First-principles data

1. V2WC3 (space group P-62c): AM05 density of states within about 0.4 eV of the Fermi level 0.755 states/eV per atom